Calculated properties

As measured, CuInS2 (I-42d) has an ionisation energy of 5.05 eV.
Q: What does SOGGA give for the (100) copper indium sulfide surface in Pnma, orthorhombic (12.8 Å thick film)?
A: The VBM depth below vacuum is 5.7 eV.

Task: estimate the WC result for a neutral Ta vacancy (Vac_Ta) (next to 1 Au, 3 Ta and 12 V) in Ta3V8Au in P3m1, trigonal (36-atom supercell, elemental reference states) (remark: doubtful: it includes the strain energy of another functional's geometry).
Answer: E_f 5.4 eV

Q: What does BEEF-vdW give for ordered RuCl2.5Br0.5 in Amm2, orthorhombic?
A: The DOS within ~0.4 eV of E_F is 0.754 states/eV per atom.

Task: estimate the SCAN+rVV10 result for the (100) surface of GaAl4As4Sb in I-4m2 (4.1 Å film).
Answer: CBM depth below vacuum 3.7 eV